N on C's site with added H near the interface of nitrided SiO2 on the polar faces of 4H-SiC, 1.4 Å into the 4H-SiC from interface 1, the Si face, (0001), of 4H-SiC against nitrided SiO2 by r2SCAN meta-GGA (remark: one site in one model; one charge is only metastable; its depth differs with its charge; the same calculation in HSE06 missed its lab check) → defect level (+2/+1) above E<sub>V</sub> of 4H-SiC 2.67 eV